compound; symmetry; system; functional; net spin moment of the cell [μB]; largest spin moment on one atom [μB]
Y4Al4O11; Pm; Zr substituting for Y (site 1 of 4), 1 in 8; DFT (r2SCAN); 1; 0.526
B2BaGeO6; R-3; Ga_{Ge}, on 1 of 7 sublattice sites; HLE17; 0.999; 0.084